First-principles data

MgPb<sub>2</sub>SnTeS<sub>3</sub> (space group #6) by optB86b-vdW (remark: doubtful: it includes the strain energy of another functional's geometry) → mixing energy relative to MgPb<sub>2</sub>SnTe<sub>4</sub> and MgPb<sub>2</sub>SnS<sub>4</sub> in the P2/m structure 31.14 meV/atom